Simulation summary

formula	symmetry	case	method	volume [Å³ per atom]
Nb3TiB2Sn2	P3m1	-	PBEsol	16
Mo4Cu3	Fmmm, #69	-	PET-OMAD-S (machine-learned potential)	14
gamma-titanium aluminide	P4/mmm, #123	-	HSE03	16
CoCu11	C2/m, #12	(010) plane strained biaxially by +1.5%	MEAM (force field)	12
Pt3FePdNi3	P4mm, #99	-	PBEsol	13
W8Pt	I4/mmm	at 16 GPa	PET-OMat-S (machine-learned potential)	15
CdI2-type hafnium disulfide	-	-	r²SCAN+D3(BJ)	22
ZnGaF5	Immm, #71	-1.5% strain applied along the [100] axis	r2SCAN	12